DFT results

Calculations on Cu1 Si1 (space group Immm) with GGA-PBEsol (remark: without LO-TO splitting) yield a highest optical phonon frequency at Γ of 417 cm^-1.